Computed values

Calculations on gaseous W((CH3)3CN)2(N(CH3)2)2 with PBE0-D3(BJ) yield a minimum centre–ligand W–N bond length of 1.756 Å, a longest W–N distance, centre to ligand of 1.961 Å, an IAO partial charge of the central W atom of 1.49 e and a net Bader charge on the W center of 2.55 e. Calculations on gaseous W(NtBu)2(NH2)2 with PBE0-D3(BJ) yield a min. d(W-N) (central atom–ligand) of 1.751 Å, a longest W–N distance from central atom to ligand of 1.959 Å, an IAO partial charge of the central W atom of 1.53 e and a q_Bader(W), central atom of 2.59 e. With PBE0-D3(BJ), we obtain for gaseous W(NtBu)2(NEtMe)2 a min. d(W-N) (central atom–ligand) of 1.757 Å, a longest W–N distance from central atom to ligand of 1.961 Å, an IAO partial charge of the central W atom of 1.48 e and a q_Bader(W), central atom of 2.55 e. Calculations on gaseous W(NEtMe)5 with PBE0-D3(BJ) yield a min. d(W-N) (central atom–ligand) of 1.948 Å, a longest W–N distance from central atom to ligand of 2.115 Å, an IAO partial charge of the central W atom of 1.47 e and a q_Bader(W), central atom of 2.44 e. With PBE0-D3(BJ), we obtain for gaseous W(NEt2)5 a min. d(W-N) (central atom–ligand) of 1.956 Å, a longest W–N distance from central atom to ligand of 2.035 Å, an IAO partial charge of the central W atom of 1.47 e and a q_Bader(W), central atom of 2.44 e. With ωB97X-D3(BJ), we obtain for gaseous W(NtBu)(NMe2) (name: (tert-butylimido)(dimethylamido)tungsten) (remark: a ground state's spin is unsure) a shortest W–N bond length (central atom to ligand) of 1.751 Å, a longest centre–ligand distance r_max(W–N) of 1.978 Å and a θ(N–W–N) of 143 degrees.